## AlAs (F-43m) with Te on 1.56% of the As sites (3.4×10²⁰ cm⁻³), periodic array of neutral dopants, at the undoped r2SCAN lattice, no spin-orbit coupling
TASK on r2SCAN geometries results
remark: the same calculation in HSE06 missed its lab check
calculated doped-minus-undoped band gap difference using the host-like band edges: -0.031 eV

## indium gallium oxide (amorphous, 3 In per 1 Ga), mean spectrum of 8 random O atoms, melt-quench model no. 7, without defects, 1 eV smearing, energy calibration from the experimental ZnO peak position
r2SCAN with half a core hole results
remark: not checked against measurements; a learned potential made the glass
O K-edge absorption intensity at the top of peak 1 of 2 (as a cross section): 1.10 Mb
absolute height of the 2nd of 2 peaks in the oxygen K-edge absorption spectrum: 0.89 Mb